{"compound": "cubic Co2CuTi", "space_group": "Fm-3m, #225", "method": "r²SCAN", "reflectivity (450 nm) [%]": 54, "reflectivity (550 nm) [%]": 52, "reflectivity (633 nm) [%]": 50, "reflectivity (650 nm) [%]": 50}
{"compound": "monoclinic Cu2InPd8", "space_group": "C2/m, #12", "method": "r²SCAN", "reflectivity (450 nm) [%]": 57, "reflectivity (550 nm) [%]": 61, "reflectivity (633 nm) [%]": 65, "reflectivity (650 nm) [%]": 65}
{"compound": "monoclinic AuHfPd", "space_group": "C2/m, #12", "method": "r²SCAN", "reflectivity (450 nm) [%]": 44, "reflectivity (550 nm) [%]": 41, "reflectivity (633 nm) [%]": 36, "reflectivity (650 nm) [%]": 35}
{"compound": "tetragonal AgPdSb2Sr", "space_group": "I-4m2, #119", "method": "r2SCAN+rVV10", "reflectivity (450 nm) [%]": 47, "reflectivity (550 nm) [%]": 43, "reflectivity (633 nm) [%]": 44, "reflectivity (650 nm) [%]": 44}
{"compound": "NbV2Mo3", "space_group": "P4/mmm", "method": "r²SCAN", "reflectivity (450 nm) [%]": 57, "reflectivity (550 nm) [%]": 61, "reflectivity (633 nm) [%]": 60, "reflectivity (650 nm) [%]": 60}
{"compound": "trigonal Mg3Pt2Rh", "space_group": "P-3m1, #164", "method": "r²SCAN", "reflectivity (450 nm) [%]": 57, "reflectivity (550 nm) [%]": 65, "reflectivity (633 nm) [%]": 67, "reflectivity (650 nm) [%]": 67}
{"compound": "cubic Au2MgTi", "space_group": "Fm-3m, #225", "method": "r²SCAN", "reflectivity (450 nm) [%]": 41, "reflectivity (550 nm) [%]": 45, "reflectivity (633 nm) [%]": 46, "reflectivity (650 nm) [%]": 46}
{"compound": "rhombohedral Cu2SiSr", "space_group": "R-3m, #166", "method": "r²SCAN", "reflectivity (450 nm) [%]": 30, "reflectivity (550 nm) [%]": 61, "reflectivity (633 nm) [%]": 63, "reflectivity (650 nm) [%]": 62}